r²SCAN gives S incorporated on the Sb sublattice (S$_{Sb}$) (site 5 of 5) in Ga$_7$InAs$_3$Sb$_5$ (space group Pm, monoclinic) (1-in-10 replacement) a lattice parameter along the a axis of 6.968 Å, a lattice parameter b of 4.248 Å, a c-axis lattice parameter of 14.56 Å, an average bond length at the dopant site (4 nearest neighbors) of 2.559 Å and a relative variation of the volume per atom of -1.037 %.
r²SCAN gives Mo substituting for Zr (14-fold site) in Zr5Si3 (space group Fmmm) (1 in 20) a lattice parameter along the a axis of 9.783 Å, a lattice parameter b of 9.787 Å, a c-axis lattice parameter of 12.62 Å, an average bond length at the dopant site (14 nearest neighbors) of 3.005 Å and a relative variation of the volume per atom of -1.133 %.